Simulation summary

NMe3 adsorbed on W(110), with half a layer of O in threefold hollows (2×1), molecular adsorption, coverage 0.88 nm⁻²
functional: rev-vdW-DF2
d_min(N_ads-W_surf): 2.69 Å